DFT results

1. MgCd2ZnSe4 (P3m1): r2SCAN calculated direct gap Eg,dir 1.433 eV